First-principles data

Sr2AgSb (space group Amm2) by r2SCAN+rVV10 -> small-sphere absorption in water over the 400–700 nm range 14 μm²/μm³, small-sphere absorption in water over the 700–1350 nm range 4.4 μm²/μm³